First-principles data

| formula | symmetry | system | method | mean-field Curie temperature by the fit to orders [K] |
|---|---|---|---|---|
| KPdCrF6 | P-31c | - | r2SCAN+U fit to orders, mean field | 32 |
| titanium vanadium fluoride TiVF₆ | R-3 | transition: Curie | r2SCAN+U fit to orders, mean field | 89 |